Simulation summary

compound; symmetry; theory; energy above the ground-state hull [meV atom⁻¹]; cohesive energy [eV/atom]; D_calc [g/cm^3]; formation energy E_f calculated with spin–orbit coupling (SOC) [eV/atom]
Tl2GeBrCl3; I4mm; r2SCAN+rVV10; 55; 3.03; 5.23; -0.949